* C12H14N2O4S (space group Pc): r2SCAN+rVV10 density-of-states mass of conduction electrons 8.7 m_0, Nc at 300 K 6.5e+20 per cm³, energy separation to the next conduction band 0.00 eV, mh* 4.7 m_0, mdh* 6.2 m_0, VB effective density of states at 300 K 3.9e+20 per cm³
* Ag2SiO3 (space group P212121): r²SCAN density-of-states mass of conduction electrons 0.51 m_0, Nc at 300 K 9.1e+18 per cm³, energy separation to the next conduction band 1.44 eV, mh* 2.7 m_0, mdh* 3.7 m_0, VB effective density of states at 300 K 1.8e+20 per cm³
* trigonal BaCoPuO6 (space group P-31c): r2SCAN+U density-of-states mass of conduction electrons 13 m_0, Nc at 300 K 1.2e+21 per cm³, energy difference from the first conduction band to the next with the same spin 0.00 eV, separation between Ec↑ and Ec↓ 0.18 eV, mh* 2.4 m_0, mdh* 3.2 m_0
* cubic Cs2RbCrH6 (space group Fm-3m): r²SCAN density-of-states mass of conduction electrons 1.6 m_0, Nc at 300 K 4.9e+19 per cm³, energy difference from the first conduction band to the next with the same spin 0.05 eV, mdh* 40 m_0, VB effective density of states at 300 K 6.4e+21 per cm³, energy separation to the next valence band of the same spin 0.00 eV
* BaSrNiWO6 (space group F-43m): r2SCAN+U density-of-states mass of conduction electrons 5.1 m_0, Nc at 300 K 2.9e+20 per cm³, energy difference from the first conduction band to the next with the same spin 0.12 eV, mh* 2.5 m_0, mdh* 7.0 m_0, VB effective density of states at 300 K 4.6e+20 per cm³
* orthorhombic BiF3 (bismuth fluoride) (space group Cmcm): r²SCAN density-of-states mass of conduction electrons 2.0 m_0, Nc at 300 K 6.8e+19 per cm³, energy separation to the next conduction band 0.09 eV, mh* 3.4 m_0, mdh* 11 m_0, VB effective density of states at 300 K 9.7e+20 per cm³
* tetragonal ordered LiTa0.5Nb0.5RuGe (space group P-4m2): r²SCAN density-of-states mass of conduction electrons 0.39 m_0, Nc at 300 K 6.1e+18 per cm³, energy separation to the next conduction band 0.12 eV, mh* 0.64 m_0, mdh* 1.4 m_0, VB effective density of states at 300 K 4.4e+19 per cm³
* tetragonal K2AsOF5 (space group I4mm): r²SCAN density-of-states mass of conduction electrons 0.82 m_0, Nc at 300 K 1.9e+19 per cm³, energy separation to the next conduction band 3.75 eV, mh* 7.4 m_0, mdh* 12 m_0, VB effective density of states at 300 K 1e+21 per cm³
* trigonal W2MoSe4S2 (space group P3m1): r2SCAN+rVV10 density-of-states mass of conduction electrons 1.1 m_0, Nc at 300 K 3e+19 per cm³, energy separation to the next conduction band 0.61 eV, mh* 1.1 m_0, mdh* 1.0 m_0, VB effective density of states at 300 K 2.5e+19 per cm³
* cubic IrAsSe (space group P2_13): r²SCAN density-of-states mass of conduction electrons 0.97 m_0, Nc at 300 K 2.4e+19 per cm³, energy separation to the next conduction band 0.30 eV, mh* 0.52 m_0, mdh* 2.8 m_0, VB effective density of states at 300 K 1.2e+20 per cm³
* K2(O2)Cl (space group I4/mmm): r²SCAN density-of-states mass of conduction electrons 6.0 m_0, Nc at 300 K 3.7e+20 per cm³, energy difference from the first conduction band to the next with the same spin 3.96 eV, mdh* 26 m_0, VB effective density of states at 300 K 3.3e+21 per cm³, energy separation to the next valence band of the same spin 0.44 eV
* trigonal SrRhNpO6 (space group P-31c): r²SCAN density-of-states mass of conduction electrons 19 m_0, Nc at 300 K 2.1e+21 per cm³, energy separation to the next conduction band 0.00 eV, mh* 2.8 m_0, mdh* 4.3 m_0, VB effective density of states at 300 K 2.3e+20 per cm³
* monoclinic Li2BeH4 (lithium tetrahydroberyllate) (space group P2_1/c): r²SCAN density-of-states mass of conduction electrons 0.73 m_0, Nc at 300 K 1.6e+19 per cm³, energy separation to the next conduction band 0.64 eV, mh* 1.6 m_0, mdh* 2.3 m_0, VB effective density of states at 300 K 8.9e+19 per cm³
* triclinic SrFe2(P2O7)2 (space group P-1): r2SCAN+U density-of-states mass of conduction electrons 13 m_0, Nc at 300 K 1.1e+21 per cm³, energy difference from the first conduction band to the next with the same spin 0.05 eV, separation between Ec↑ and Ec↓ 0.15 eV, mh* 6.6 m_0, mdh* 5.4 m_0
* Li4CrW2SbO12 (space group P1): r2SCAN+U density-of-states mass of conduction electrons 0.82 m_0, Nc at 300 K 1.9e+19 per cm³, energy difference from the first conduction band to the next with the same spin 0.48 eV, mh* 4.5 m_0, mdh* 6.2 m_0, VB effective density of states at 300 K 3.9e+20 per cm³
* C9H12O3S (space group P21): r2SCAN+rVV10 density-of-states mass of conduction electrons 2.2 m_0, Nc at 300 K 8.1e+19 per cm³, energy separation to the next conduction band 0.21 eV, mh* 14 m_0, mdh* 17 m_0, VB effective density of states at 300 K 1.7e+21 per cm³
* InCrF3 (space group P-1): r2SCAN+U+rVV10 density-of-states mass of conduction electrons 2.4 m_0, Nc at 300 K 9.6e+19 per cm³, energy difference from the first conduction band to the next with the same spin 0.82 eV, mh* 1.5 m_0, mdh* 4.1 m_0, VB effective density of states at 300 K 2.1e+20 per cm³
* orthorhombic Y3AlSe6 (space group Cmc2_1): r2SCAN+rVV10 density-of-states mass of conduction electrons 1.1 m_0, Nc at 300 K 2.7e+19 per cm³, energy separation to the next conduction band 0.45 eV, mh* 0.78 m_0, mdh* 2.0 m_0, VB effective density of states at 300 K 7.2e+19 per cm³
* cubic ZnPaF6 (space group Fm-3m): r²SCAN density-of-states mass of conduction electrons 5.2 m_0, Nc at 300 K 2.9e+20 per cm³, energy difference from the first conduction band to the next with the same spin 0.20 eV, separation between Ec↑ and Ec↓ 0.32 eV, mdh* 34 m_0, VB effective density of states at 300 K 4.9e+21 per cm³
* monoclinic Zn7Sb2O12 (space group C2/c): r²SCAN density-of-states mass of conduction electrons 0.26 m_0, Nc at 300 K 3.4e+18 per cm³, energy separation to the next conduction band 1.60 eV, mh* 3.6 m_0, mdh* 5.7 m_0, VB effective density of states at 300 K 3.4e+20 per cm³
* CrSnAsO6 (space group P42nm): r2SCAN+U density-of-states mass of conduction electrons 0.37 m_0, Nc at 300 K 5.6e+18 per cm³, energy difference from the first conduction band to the next with the same spin 0.81 eV, mh* 12 m_0, mdh* 10 m_0, VB effective density of states at 300 K 8.4e+20 per cm³
* monoclinic Li4MnW3O12 (space group P2): r2SCAN+U density-of-states mass of conduction electrons 2.4 m_0, Nc at 300 K 9.5e+19 per cm³, energy difference from the first conduction band to the next with the same spin 0.08 eV, mh* 7.7 m_0, mdh* 6.2 m_0, VB effective density of states at 300 K 3.9e+20 per cm³
* rhombohedral CaBiGa2O6 (space group R3): r²SCAN density-of-states mass of conduction electrons 0.67 m_0, Nc at 300 K 1.4e+19 per cm³, energy difference from the first conduction band to the next with the same spin 3.96 eV, mh* 6.7 m_0, mdh* 20 m_0, VB effective density of states at 300 K 2.2e+21 per cm³
* hexagonal Co3SnO8 (space group P6_3mc): r2SCAN+U density-of-states mass of conduction electrons 11 m_0, Nc at 300 K 9.3e+20 per cm³, energy difference from the first conduction band to the next with the same spin 0.00 eV, separation between Ec↑ and Ec↓ 0.12 eV, mh* 7.0 m_0, mdh* 8.9 m_0
* trigonal Ca3Mg2Cu2P4 (space group P-3m1): r²SCAN density-of-states mass of conduction electrons 2.4 m_0, Nc at 300 K 9.3e+19 per cm³, energy separation to the next conduction band 0.03 eV, mh* 0.32 m_0, mdh* 0.92 m_0, VB effective density of states at 300 K 2.2e+19 per cm³
* orthorhombic Na2TmWO4(PO4) (space group Ibca): r²SCAN density-of-states mass of conduction electrons 4.8 m_0, Nc at 300 K 2.7e+20 per cm³, energy separation to the next conduction band 0.00 eV, mh* 11 m_0, mdh* 12 m_0, VB effective density of states at 300 K 1.1e+21 per cm³
* monoclinic C11H15CrN2O10 (space group C2/c): r2SCAN+rVV10 density-of-states mass of conduction electrons 7.0 m_0, Nc at 300 K 4.6e+20 per cm³, energy difference from the first conduction band to the next with the same spin 0.08 eV, mh* 9.8 m_0, mdh* 8.1 m_0, VB effective density of states at 300 K 5.8e+20 per cm³
* orthorhombic NaGa(SeO3)2 (space group Pnma): r²SCAN density-of-states mass of conduction electrons 0.78 m_0, Nc at 300 K 1.7e+19 per cm³, energy separation to the next conduction band 0.11 eV, mh* 2.4 m_0, mdh* 4.9 m_0, VB effective density of states at 300 K 2.7e+20 per cm³
* monoclinic MnSnO3 (manganese metastannate) (space group C2/c): r2SCAN+U density-of-states mass of conduction electrons 0.33 m_0, Nc at 300 K 4.8e+18 per cm³, energy difference from the first conduction band to the next with the same spin 2.56 eV, mh* 4.1 m_0, mdh* 7.2 m_0, VB effective density of states at 300 K 4.8e+20 per cm³
* RbBiCrCl6 (space group C2): r2SCAN+U+rVV10 density-of-states mass of conduction electrons 2.8 m_0, Nc at 300 K 1.2e+20 per cm³, energy difference from the first conduction band to the next with the same spin 0.94 eV, separation between Ec↑ and Ec↓ 0.95 eV, mh* 13 m_0, mdh* 7.3 m_0
* trigonal AgScTe2 (space group P-3m1): r2SCAN+rVV10 density-of-states mass of conduction electrons 1.4 m_0, Nc at 300 K 4.1e+19 per cm³, energy separation to the next conduction band 1.26 eV, mh* 0.24 m_0, mdh* 0.50 m_0, VB effective density of states at 300 K 8.9e+18 per cm³
* monoclinic TbYO2(O2) (space group Cm): r²SCAN density-of-states mass of conduction electrons 2.4 m_0, Nc at 300 K 9.2e+19 per cm³, energy separation to the next conduction band 1.18 eV, mh* 1.6 m_0, mdh* 3.1 m_0, VB effective density of states at 300 K 1.4e+20 per cm³